Simulation summary

CdSn3S3Te [R3m, No. 160] by r2SCAN meta-GGA => atomic volume 32.1 A^3/atom